DFT results

[rev-vdW-DF2//r²SCAN+rVV10] NiCp2 adsorbed on amorphous HfO2 with 6.7 OH per nm², molecular adsorbate, areal density 0.84 nm⁻² (remark: not checked against measurements; one small patch, and a learned potential made the glass): E_ads (negative for stable adsorption) = -0.88 eV
[HSE06-D3//r²SCAN+rVV10] NH2 adsorbate on a hydroxylated α-Al2O3(0001) surface with a bridging OH coverage of 15.3 per nm², molecular adsorbate, areal density 0.73 nm⁻² (remark: not checked against measurements): E_ads (negative for stable adsorption) = -0.41 eV
[RPBE-D3//r²SCAN+rVV10] BCl3 adsorbed on amorphous SiO2 with 4.1 OH per nm², coverage 0.69 per nm², intact (remark: the same calculation in r2SCAN+rVV10 missed its lab check; one small patch, and a learned potential made the glass; the surface is metastable, as it has a lower form): E_ads (negative for stable adsorption) = -0.53 eV
[HSE06-D3//r²SCAN+rVV10] SiH4 on a hydroxylated hexagonal La2O3(0001) slab with 10.0 surface OH per nm², molecular adsorbate, areal density 0.83 nm⁻² (remark: not checked against measurements; one of several forms of this termination; the surface is metastable, as it has a lower form): E_ads (negative for stable adsorption) = -0.56 eV
[rev-vdW-DF2//r²SCAN+rVV10] GaEt3 adsorbed on bare Si(100), with buckled dimers (p(2×2)), molecular adsorbate, areal density 0.85 nm⁻² (remark: the same calculation in r2SCAN+rVV10 missed its lab check; at best metastable, as a reacted form is lower in r2SCAN+rVV10): E_ads (negative for stable adsorption) = -1.25 eV
[RPBE//rev-vdW-DF2] NO adsorbed on Mo/Si-terminated tetragonal MoSi2(110) (remark: the same calculation in rev-vdW-DF2 missed its lab check; some starts fell apart, so it may be short-lived): adsorption energy (negative values indicate binding) = -2.31 eV, formation energy E_f with respect to gaseous NH3, H2O and H2 = 1.79 eV
[optB88-vdW//rev-vdW-DF2] CH3I adsorbed on Ru(0001) (remark: the same calculation in rev-vdW-DF2 missed its lab check): adsorption energy (negative values indicate binding) = -1.25 eV, formation energy E_f with respect to gaseous CH4, HI and H2 = -0.62 eV
[RPBE-D3//r²SCAN+rVV10] OH adsorbed on Si0.5Ge0.5(100), with OH on each dimer's Si and H on its Ge, on alternate sides of the row, coverage 0.82 per nm², intact (remark: not checked against measurements; one random arrangement of the alloy; a bond of the surface opens): E_ads (negative for stable adsorption) = -2.96 eV
[rev-vdW-DF2//r²SCAN+rVV10] CF4 on unpassivated MgO(100), molecular adsorbate, areal density 0.71 nm⁻² (remark: not checked against measurements): E_ads (negative for stable adsorption) = -0.15 eV
[rev-vdW-DF2] SiHCl3/Mo3Si(110) (Si-terminated) (remark: this method missed its lab check): adsorption energy (negative values indicate binding) = -0.49 eV, formation energy E_f with respect to gaseous HCl, SiH4 and H2 = -2.91 eV
[rev-vdW-DF2] CO adsorbed on Co/Si-terminated CoSi(100) precovered with 3.8 CO per nm², 1.56 nm² surface supercell (remark: this method missed its lab check on clean surfaces): adsorption energy (negative values indicate binding) = -2.08 eV
[rev-vdW-DF2] cyclo[CH(CH3)CH2CH2CH2CH2] adsorbed on Rh(111) (remark: this method missed its lab check): adsorption energy (negative values indicate binding) = -0.78 eV, reaction energy of formation from gaseous CH4 and gaseous H2 = 3.23 eV